Calculated properties

Compound  Space group  Case  Functional  Mean atomic volume [Å³ per atom]
Ta4NiPd5  Cmmm, #65  -  r2SCAN+rVV10  15
La2Ni4ZnGe3  P-4m2, #115  -  MACE-MPA-0 (machine-learned potential)  17
AlInSe2  Cm, #8  -  HSE  23
Ca3GaN  Pm-3m  -  DFT-LDA  22
BaLaAu2Zn2  P-3m1  -  mBEEF  25
CdAlGaSe3Te  P1, #1  biaxial ε_∥ = +1.5%, (100) plane  GGA-PBEsol  27
MgZn2O3  I4/mmm, #139  biaxial ε_∥ = +1.6%, (001) plane  PET-MAD-S 1.6 (machine-learned potential)  10
AlGaO2Cl2  Pmm2, #25  -  r2SCAN+D3(BJ)  15